Calculated properties

Formula; Space group; Theory; Remark; Heat of formation [eV/atom]; experiment
beta-mercury sulfide; -; r2SCAN+rVV10; -; -0.2; formation enthalpy -54.01 kJ/mol (black, 298 K)
CGeSiSn; P3m1; r2SCAN; doubtful: it includes the strain energy of another functional's geometry; 0.5; -